Relaxed structures from a DFT study of an N vacancy near the interface of Si3N4 on the polar faces of Al0.25Ga0.75N

They can include metastable forms and reference structures, such as a clean host or a free molecule. Learned potentials proposed many of the starting structures, and made any amorphous part.

A periodic cell (Al40Ga110H42N291Si100, charge +1), relaxed in HSE06:
583
Lattice="11.0371 11.4701 0 -11.9201 11.4701 0 -0.3003 -0.2072 23.7841" pbc="T T T"
H -4.186 10.317 0.02
H 7.306 10.313 0.025
N 0.04 6.633 0.532
N -1.722 12.674 0.475
N 9.756 12.671 0.476
N -0.404 18.103 0.536
N -2.305 4.41 0.677
N -2.746 15.882 0.681
N 0.751 3.524 0.835
N 2.125 8.902 0.848
N -0.915 9.683 0.827
N -7.174 11.077 0.77
N 4.307 11.076 0.77
N 6.55 13.45 0.805
N -4.928 13.453 0.809
N -8.088 14.186 0.833
N 3.39 14.186 0.831
N 0.309 14.996 0.837
N -5.83 16.499 0.768
N 5.647 16.498 0.764
N -1.358 21.152 0.837
N -3.174 7.374 0.918
N -6.236 8.043 0.917
N 5.246 8.042 0.923
N -3.614 18.844 0.927
N 1.679 20.371 0.854
N 3.102 5.808 0.973
N -4.008 10.422 1.007
N 7.473 10.42 1.013
N -10.285 11.886 0.966
N 1.195 11.888 0.961
N 2.656 17.278 0.971
Ga -3.175 13.97 1.245
Ga 8.302 13.969 1.242
Ga -1.339 7.859 1.331
Al -2.227 10.971 1.317
Al 9.252 10.971 1.327
Ga -1.78 19.328 1.341
Al 0.405 1.681 1.357
Ga -0.527 4.874 1.391
Ga -3.646 5.575 1.44
Ga 1.787 7.052 1.374
Al 0.839 10.191 1.423
Ga -5.382 11.745 1.422
Ga 6.098 11.743 1.424
Ga -8.556 12.364 1.435
Ga 2.923 12.364 1.433
Al -0.036 13.151 1.356
Ga -6.233 14.664 1.4
Ga 5.246 14.662 1.396
Ga -0.968 16.345 1.398
Ga -4.086 17.044 1.447
Ga 1.343 18.522 1.379
Al 0.395 21.66 1.432
Ga 2.578 4.094 1.458
Al 4.766 6.269 1.46
Ga -4.491 8.632 1.544
Ga -7.578 9.33 1.496
Ga 3.902 9.33 1.499
Ga 2.137 15.564 1.458
Al 4.322 17.739 1.455
Ga 6.989 8.632 1.552
N -2.252 10.939 3.236
N 9.227 10.935 3.248
N 0.356 1.757 3.275
N -2.687 2.515 3.254
N -0.516 4.848 3.306
N -1.377 7.842 3.292
N 0.861 10.076 3.331
N -0.085 13.228 3.274
N -3.128 13.99 3.258
N -0.958 16.32 3.316
N -1.82 19.311 3.305
N 0.415 21.545 3.341
N 2.573 4.053 3.406
N -3.654 5.548 3.365
N 4.829 6.33 3.384
N 1.731 7.114 3.373
N -7.583 9.322 3.423
N 3.899 9.32 3.426
N -5.394 11.675 3.372
N 6.087 11.672 3.376
N -8.427 12.425 3.384
N 3.053 12.425 3.382
N -6.259 14.795 3.362
N 5.219 14.791 3.357
N 2.132 15.524 3.407
N -4.094 17.019 3.374
N 4.384 17.799 3.377
N 1.286 18.583 3.38
N -4.531 8.614 3.452
N 6.95 8.612 3.462
Ga -2.277 4.287 3.947
Al 3.04 5.829 3.915
Ga -0.933 9.647 3.928
Ga -10.235 11.919 3.914
Ga 1.245 11.918 3.911
Ga -1.823 12.713 3.94
Ga 9.655 12.714 3.942
Ga -4.923 13.483 3.924
Ga 6.556 13.483 3.924
Al 2.599 17.299 3.917
Ga -1.376 21.113 3.944
Ga 0.801 3.522 3.962
Ga -0.035 6.608 3.989
Ga -3.149 7.342 3.974
Al -6.263 8.079 4.013
Al 5.218 8.079 4.022
Al 2.138 8.854 3.997
Ga -4.025 10.435 3.967
Ga 7.452 10.432 3.978
Ga -7.134 11.143 4.034
Ga 4.344 11.144 4.035
Ga -8.018 14.225 3.987
Ga 3.462 14.225 3.986
Ga 0.361 14.991 3.964
Ga -2.719 15.759 3.957
Al -5.83 16.526 3.982
Al 5.647 16.526 3.973
Ga -0.479 18.08 4.003
Ga -3.59 18.811 3.985
Al 1.697 20.324 4
N 2.998 5.841 5.847
N 2.555 17.313 5.85
N -1.382 1.225 5.897
N 0.773 3.542 5.919
N -2.228 4.298 5.899
N -0.033 6.557 5.941
N -3.144 7.359 5.912
N -6.286 8.128 5.894
N 5.198 8.128 5.908
N -9.315 8.851 5.904
N 2.165 8.851 5.899
N -0.943 9.65 5.881
N 7.421 10.446 5.937
N -4.056 10.454 5.921
N -10.228 11.929 5.893
N 1.253 11.931 5.889
N -1.824 12.698 5.895
N -4.932 13.427 5.901
N 6.547 13.425 5.901
N -8.026 14.219 5.931
N 3.453 14.219 5.93
N 0.332 15.015 5.922
N -2.673 15.775 5.916
N -5.807 16.514 5.874
N 5.665 16.511 5.859
N -3.587 18.829 5.929
N -1.389 21.11 5.905
N -7.11 11.128 5.987
N 4.368 11.128 5.988
N -0.482 18.034 5.964
Ga -2.718 2.499 6.509
Ga 2.566 4.05 6.517
Al -0.498 4.801 6.52
Ga -3.605 5.557 6.494
Ga -6.704 6.318 6.511
Ga 4.768 6.317 6.512
Al 1.719 7.092 6.486
Ga -1.367 7.873 6.529
Ga -4.502 8.643 6.501
Ga 6.981 8.635 6.522
Al -7.582 9.364 6.521
Al 3.893 9.365 6.521
Ga -10.646 10.145 6.545
Ga 0.831 10.146 6.542
Ga -2.268 10.915 6.539
Ga 9.21 10.919 6.543
Al -5.372 11.681 6.528
Al 6.105 11.682 6.531
Ga -3.16 13.965 6.509
Ga -6.253 14.724 6.529
Ga 5.227 14.727 6.529
Ga 2.129 15.52 6.517
Al -0.937 16.27 6.526
Ga -4.046 17.036 6.514
Al 1.281 18.564 6.49
Ga 0.384 1.737 6.554
Ga -8.468 12.432 6.559
Ga 3.01 12.434 6.56
Ga -0.056 13.206 6.552
Ga -1.825 19.338 6.563
N -0.489 4.788 8.417
N -3.652 5.552 8.431
N 1.723 7.093 8.378
N -4.533 8.625 8.447
N -7.556 9.327 8.414
N 3.922 9.326 8.414
N -5.383 11.685 8.434
N 6.097 11.68 8.439
N -0.927 16.259 8.426
N 1.281 18.566 8.385
N 0.415 1.698 8.528
N -2.722 2.5 8.454
N 2.608 4.004 8.48
N -6.652 6.313 8.473
N 4.82 6.31 8.474
N -1.374 7.91 8.472
N 6.953 8.611 8.491
N -10.636 10.186 8.524
N 0.845 10.189 8.517
N -2.268 10.914 8.492
N 9.211 10.916 8.498
N -8.498 12.468 8.524
N 2.983 12.468 8.525
N -0.024 13.169 8.525
N -3.164 13.972 8.456
N 5.191 14.75 8.49
N -6.29 14.751 8.49
N 2.171 15.476 8.48
N -4.093 17.036 8.472
N -1.85 19.37 8.541
Ga -2.281 4.31 9.025
Al -5.371 5.029 9.047
Ga -0.043 6.601 9.021
Ga -3.166 7.358 9.012
Al -6.254 8.087 9.025
Al 5.208 8.081 9.021
Ga -2.716 15.772 9.019
Al -5.828 16.497 9.042
Ga -0.476 18.067 9.017
Ga -1.392 1.24 9.107
Ga 0.84 3.515 9.127
Ga 3.011 5.81 9.084
Ga -9.321 8.858 9.106
Ga 2.149 8.854 9.104
Ga -4.051 10.406 9.081
Ga 7.43 10.414 9.08
Ga -7.166 11.132 9.06
Ga 4.309 11.131 9.06
Ga -1.83 12.701 9.102
Ga -4.942 13.465 9.087
Ga 6.54 13.468 9.088
Al -8.026 14.226 9.097
Al 3.458 14.225 9.099
Ga 0.409 14.978 9.124
Ga 2.585 17.281 9.084
Ga -3.631 18.819 9.133
Ga -0.92 9.691 9.186
Al -10.203 11.924 9.161
Al 1.277 11.92 9.163
Ga -1.362 21.176 9.184
N -2.284 4.31 10.949
N -5.348 4.992 10.943
N -0.021 6.64 10.945
N -3.136 7.378 10.921
N -6.265 8.081 10.913
N 5.209 8.069 10.91
N -2.726 15.804 10.948
N -5.803 16.471 10.937
N -0.454 18.11 10.947
N 2.956 5.838 11.033
N -4.047 10.41 11.046
N 7.446 10.376 11.048
N -7.212 11.046 11.002
N 4.27 11.038 11.002
N -1.852 12.769 11.046
N -8.018 14.238 10.999
N 3.463 14.23 11
N 2.527 17.306 11.033
N -1.413 1.29 11.052
N 0.816 3.494 11.126
N -9.298 8.805 11.078
N 2.178 8.802 11.072
N -10.232 11.924 11.086
N 1.248 11.919 11.087
N 6.6 13.435 11.06
N -4.882 13.453 11.06
N 0.38 14.966 11.123
N -0.921 9.754 11.207
N -1.361 21.244 11.209
Ga -0.514 4.865 11.524
Ga 6.973 8.569 11.525
Ga -0.942 16.325 11.524
Al 0.351 1.709 11.645
Al -2.693 2.579 11.575
Ga -3.616 5.618 11.58
Ga -6.688 6.267 11.555
Ga 4.762 6.26 11.557
Ga -1.383 7.898 11.601
Ga -4.493 8.593 11.562
Al -7.543 9.263 11.598
Al 3.92 9.263 11.598
Ga -5.453 11.633 11.592
Ga 6.022 11.626 11.592
Al -0.086 13.174 11.642
Al -3.136 14.045 11.569
Ga -6.257 14.685 11.634
Ga 5.23 14.692 11.627
Ga -4.084 17.067 11.556
Ga -1.675 19.42 11.636
Al 1.661 7.071 11.672
Ga -8.439 12.438 11.701
Ga 3.035 12.432 11.702
Al 1.255 18.538 11.677
Ga 2.596 4.054 11.782
Ga -2.346 11.026 11.75
Ga 9.124 11.04 11.777
Ga 2.169 15.521 11.781
Ga -10.498 10.138 11.876
Ga 0.941 10.115 11.864
H 0.237 1.495 13.222
H -0.207 12.98 13.22
H -8.22 12.589 13.283
H 3.278 12.587 13.284
N -2.535 2.948 13.378
N 5.017 6.089 13.447
N 6.986 8.246 13.397
N -4.503 8.276 13.449
N -5.825 11.492 13.424
N 5.661 11.493 13.424
N -2.973 14.416 13.371
N -1.112 16.668 13.444
N -3.819 17.249 13.441
N -0.683 5.199 13.451
N -3.403 5.768 13.494
N -6.471 6.103 13.452
N 1.386 7.157 13.543
N -1.493 7.812 13.492
N 4.058 8.681 13.542
N 0.947 18.634 13.542
N -1.932 19.277 13.478
N -7.423 8.689 13.55
N 2.946 4.279 13.657
N -6.35 14.605 13.728
N 5.129 14.608 13.729
N 2.505 15.752 13.656
N -9.908 9.835 13.813
N 1.575 9.834 13.81
N -2.898 11.476 13.803
N 8.584 11.476 13.805
H -0.019 4.534 13.875
Si -2.326 4.568 13.927
H -7.213 9.621 13.941
H 4.267 9.611 13.939
H -5.38 14.856 13.947
H 6.098 14.864 13.945
Si -2.754 16.032 13.906
H -0.452 15.999 13.876
Si -3.088 7.41 14.006
Si -5.992 7.612 14.041
Si 5.48 7.603 14.025
Si -3.527 18.881 13.995
Si -0.221 6.84 14.113
Si -0.646 18.296 14.119
Si -7.375 16.114 14.216
Si 4.106 16.123 14.214
H 0.451 2.649 14.307
Si 2.376 8.346 14.31
H 0.01 14.119 14.304
Si 1.945 19.823 14.315
H -2.158 10.984 14.355
H 9.324 10.991 14.366
Si -4.522 11.193 14.487
Si 6.96 11.207 14.491
Si -6.308 12.819 14.458
Si 5.165 12.825 14.451
Si -3.075 13.195 14.56
Si 8.403 13.208 14.568
N 0.554 3.391 15.007
N 0.11 14.867 14.999
Si 2.172 3.908 15.126
Si -10.58 10.61 15.112
Si 0.899 10.608 15.107
N -4.654 12.863 15.143
N 6.823 12.866 15.147
Si 1.732 15.377 15.123
N -10.39 12.28 15.38
N 1.085 12.28 15.376
N -0.804 10.657 15.527
N -1.246 22.128 15.526
N -2.276 4.315 15.593
N -2.718 15.803 15.573
N 5.692 7.663 15.731
N -3.02 7.856 15.712
N -8.549 14.219 15.705
N 2.926 14.217 15.703
N -3.46 19.326 15.693
N -1.375 1.842 15.764
N -5.794 7.659 15.751
N -4.892 10.184 15.787
N 6.592 10.182 15.777
N -7.258 11.949 15.769
N 4.22 11.948 15.764
N -1.819 13.315 15.759
N -0.391 6.79 15.864
N -7.22 16.311 15.944
N 4.253 16.311 15.945
N -0.836 18.262 15.858
Si -0.861 3.463 16.025
N 2.809 8.049 15.996
N -8.674 8.05 16.001
Si -1.308 14.936 16.016
Si -0.094 0.814 16.136
Si -0.538 12.282 16.134
Si -8.893 12.659 16.144
Si 2.582 12.656 16.141
H -2.447 5.102 16.204
H -2.881 16.587 16.188
N 1.497 16.728 16.248
N 1.943 5.258 16.251
Si -4.447 8.593 16.29
Si 7.033 8.596 16.288
Si -1.677 7.584 16.747
Si -7.109 7.935 16.745
Si 4.373 7.934 16.734
N -10.2 10.021 16.744
N 1.284 10.023 16.742
Si -2.121 19.057 16.745
Si -6.21 10.872 16.779
Si 5.269 10.872 16.772
Si -7.388 14.821 16.843
Si 4.087 14.821 16.841
H -5.506 13.534 16.93
H 5.97 13.535 16.926
Si 0.487 5.755 17.005
Si 0.044 17.223 17.006
Si 3.436 5.401 17.053
Si -0.367 10.202 17.147
Si 2.991 16.871 17.054
Si -0.812 21.674 17.148
Si -8.973 9.166 17.446
Si 2.509 9.164 17.441
N -7.242 9.582 17.372
N 4.244 9.579 17.365
N -0.413 4.219 17.466
N -0.865 15.692 17.458
N -6.234 13.837 17.58
N 5.241 13.836 17.577
H -4.669 6.056 17.696
H -5.114 17.523 17.693
N -1.182 8.918 17.784
N -9.33 12.836 17.787
N 2.148 12.833 17.785
N -1.631 20.39 17.78
N -0.146 0.318 17.857
N -2.079 6.434 17.942
N 4.057 6.71 17.942
N -0.588 11.789 17.855
N -2.525 17.905 17.934
N 3.604 18.18 17.949
N -4.403 8.775 18.004
N 7.08 8.773 17.999
N -5.081 11.598 18.032
N 6.397 11.596 18.026
N 3.494 4.014 18.058
N 3.047 15.482 18.057
H -9.886 12.099 18.192
H 1.591 12.096 18.19
N 0.601 6.753 18.436
N 0.155 18.225 18.432
H -3.185 13.618 18.542
H 8.295 13.621 18.542
Si -3.994 17.467 18.648
Si -3.549 5.999 18.651
Si -4.115 10.367 18.73
Si 7.364 10.368 18.727
Si -9.245 14.208 18.798
Si 2.231 14.206 18.797
Si -1.418 3.897 18.906
Si -1.862 15.365 18.904
N -1.827 2.216 18.975
Si -6.022 12.758 19.012
Si 5.456 12.758 19.008
N -2.269 13.684 18.974
N -3.124 4.435 19.2
Si -0.912 6.519 19.227
N -9.373 8.849 19.181
N 2.11 8.851 19.178
N -3.566 15.905 19.199
Si -1.357 17.988 19.223
Si -1.115 0.691 19.275
N -2.505 10.678 19.349
N 8.973 10.679 19.347
Si -1.557 12.159 19.274
Si -1.374 9.302 19.484
Si -1.818 20.773 19.484
Si -4.98 8.13 19.568
Si 6.499 8.13 19.566
Si 4.272 6.285 19.668
Si 3.828 17.755 19.67
N 1.304 3.037 19.826
Si 1.601 7.271 19.783
N -6.942 11.41 19.81
N 4.537 11.41 19.807
N 0.859 14.506 19.825
Si 1.156 18.741 19.784
N -0.546 4.985 19.93
N -0.989 16.454 19.926
N -8.1 13.768 19.976
N 3.377 13.767 19.974
N -6.499 16.382 20.027
N 4.977 16.382 20.026
N 2.563 5.868 20.12
N -3.983 6.866 20.1
N -6.588 7.931 20.117
N 4.892 7.932 20.114
N 2.115 17.337 20.121
N -4.425 18.336 20.096
N -1.585 7.78 20.168
N -4.841 9.758 20.169
N 6.639 9.758 20.165
N -5.522 13.961 20.226
N 5.955 13.961 20.221
N -2.029 19.249 20.163
Si -4.375 4.061 20.294
Si -4.817 15.532 20.296
N -0.027 9.895 20.43
Si -9.762 10.068 20.421
Si 1.718 10.069 20.418
N -9.783 11.795 20.357
N 1.696 11.795 20.356
N -0.471 21.365 20.429
Si 1.126 4.664 20.467
Si 0.683 16.134 20.468
Si 4.781 9.746 20.649
Si -7.026 14.844 20.614
Si 4.452 14.842 20.611
Si -6.697 9.745 20.651
Si -8.15 12.206 20.654
Si 3.329 12.206 20.653
Si 1.128 1.604 20.906
H -0.384 10.705 20.949
Si 0.685 13.074 20.906
H -0.829 22.177 20.946
N -0.49 0.938 20.997
N -0.933 12.409 20.997
Si -2.789 7.378 21.319
H 0.147 8.224 21.345
Si -3.231 18.847 21.318
H -0.298 19.695 21.345
N 0.694 7.366 21.395
N 0.248 18.836 21.396
N -8.341 9.894 21.515
N 3.14 9.894 21.513
Si -4.218 10.094 21.768
Si 7.26 10.094 21.766
N -4.134 4.327 22.033
N -3.547 11.748 22.02
N 7.933 11.747 22.02
N -4.575 15.799 22.035
N 0.773 4.831 22.181
N -1.935 6.031 22.211
N -3.281 8.744 22.176
N 8.196 8.744 22.174
N 0.328 16.302 22.181
N -2.378 17.503 22.212
N -5.95 10.151 22.253
N 5.53 10.152 22.25
H -4.354 12.299 22.328
H 7.127 12.296 22.333
N -7.855 12.413 22.332
N 3.624 12.413 22.331
N -7.414 15.117 22.27
N 4.064 15.115 22.267
Si -1.668 1.255 22.377
N 1.666 2.298 22.396
N -1.371 3.035 22.383
H -6.019 6.141 22.394
H 5.463 6.143 22.398
Si -2.11 12.726 22.377
N 1.224 13.77 22.395
N -1.814 14.507 22.384
Si -0.169 6.241 22.491
Si -0.612 17.712 22.493
Si -2.523 4.407 22.687
Si -2.964 15.878 22.69
Si -7.429 10.83 22.804
Si 4.051 10.83 22.803
Si -6.159 16.223 22.796
Si 5.319 16.221 22.792
Si 0.367 3.351 22.895
Si -8.5 13.885 22.896
Si 2.978 13.884 22.894
Si -0.076 14.822 22.896
H 1.895 8.684 23.613
H -1.262 9.459 23.589
H 1.444 20.153 23.618
H -1.705 20.928 23.599
H -3.528 7.331 23.693
H -6.506 7.886 23.681
H 4.978 7.885 23.688
H -3.966 18.799 23.702
